Q: What does r2SCAN+rVV10 give for substitutional Nb on the Sb site (Nb(Sb)) in stibnite antimony(III) sulfide (Wyckoff position 4c, coordinated by 5 S at an average distance of 2.70 Å)?
A: The distance from the Nb atom to its nearest neighbour, S (charge +2) is 2.37 Å, the displacement of the Nb atom from the lattice site (charge +2) is 0.16 Å, the distance from the Nb atom to its nearest neighbour, S (charge +1) is 2.45 Å, the displacement of the Nb atom from the lattice site (charge +1) is 0.16 Å, the distance from the Nb atom to its nearest neighbour, S (charge 0) is 2.50 Å and the displacement of the Nb atom from the lattice site (charge 0) is 0.24 Å.